[HSE06+D3] δ-cesium tin triiodide: enthalpy of formation = -1.06 eV atom⁻¹
[DFT (r2SCAN)] hexagonal Y3GaN2 (P6_3/mmc): enthalpy of formation = -1.44 eV atom⁻¹
[DFT (r2SCAN)] orthorhombic ZnAlAsSe (Pmn2_1): enthalpy of formation = -0.74 eV atom⁻¹
[DFT (r2SCAN)] orthorhombic Ca2AgAl (Cmcm): enthalpy of formation = -0.26 eV atom⁻¹
[DFT (r2SCAN)] tetragonal RbAl2Ge2 (I4/mmm): enthalpy of formation = -0.18 eV atom⁻¹
[DFT (LDA)] Ti2ZnN MAX phase: enthalpy of formation = -1.25 eV atom⁻¹
[DFT (r2SCAN)] hexagonal MnNiGa (P6_3/mmc): enthalpy of formation = -0.37 eV atom⁻¹
[DFT (r2SCAN)] tetragonal Y2Sc6O (I4/mmm): enthalpy of formation = -0.60 eV atom⁻¹
[DFT (r2SCAN)] orthorhombic DyMnOs (Imma): enthalpy of formation = -0.32 eV atom⁻¹
[DFT (r2SCAN)] D019 Sc3In: enthalpy of formation = -0.38 eV atom⁻¹
[DFT (r2SCAN)] monoclinic PuCoSi2 (P2_1/m): enthalpy of formation = -0.66 eV atom⁻¹
[DFT (r2SCAN)] orthorhombic MgPd4Au (Cmmm): enthalpy of formation = -0.37 eV atom⁻¹
[DFT (PBEsol)] trigonal YHf2N3 (P-3m1): enthalpy of formation = -1.91 eV atom⁻¹
[DFT (r2SCAN)] orthorhombic TlCuHfSe3 (Cmcm): enthalpy of formation = -1.00 eV atom⁻¹
[DFT (r2SCAN)] NiAs-type titanium arsenide: enthalpy of formation = -1.05 eV atom⁻¹
[DFT (r2SCAN)] ellisite (Tl3AsS3) (R3m): enthalpy of formation = -0.40 eV atom⁻¹